Calculated properties

Compound & System & Functional & Remark & Binding energy of the reactant on the surface before reaction (negative if bound) [eV] & ΔE_r from isolated reactants to desorbed products [eV] & Reaction energy from the separated reactants to the adsorbed products, before desorption [eV] & Energy change on desorption of the gaseous product [eV] \\
\hline
amorphous SiO2 with 4.1 F per nm² & ligand transfer F* + GaCl3 → Cl* + GaFCl2, which hands Cl to a top Si atom (originally bonded to 3 O and 1 F), 1.45 nm² cell & r2SCAN+rVV10 & not checked against measurements; one patch of a glass that a learned potential made; the surface is metastable, as it has a lower form & -0.69 & 0.92 & -0.11 & 1.03 \\